DFT results

Calculations on VMg2I6 (C2/m) with r2SCAN+U+rVV10 yield a volume of 33.8 Å³/atom.
With r2SCAN+rVV10, we obtain for Ga3PSe3 (Pmn21) a volume of 23.3 Å³/atom.
Calculations on Ta2ZrN (P4/nmm) with r²SCAN yield a volume of 15.4 Å³/atom.
Calculations on BSe (R-3m) with r2SCAN+rVV10 yield a volume of 16.2 Å³/atom.